Computed values

Pd2AuBi4 (R-3m), at 1 GPa / r2SCAN / density of states within about 0.2 eV of the Fermi level: 0.367 states/eV per atom